Computed values

WGeSi(100) slab (Cmmm), 4.7 Å slab; DFT (PBE); workfunction 4.73 eV
chalcopyrite AgInSe2 (I-42d); DFT (r2SCAN); computed band gap 0.37 eV [experiment: band gap = 1.24 eV (chalcopyrite)]